Calculated properties

Ti2SnN in P63/mmc by r2SCAN => cell volume per atom 14.5 Å^3/atom
YTh2C6 in C2/c, monoclinic by PBEsol => cell volume per atom 14.6 Å^3/atom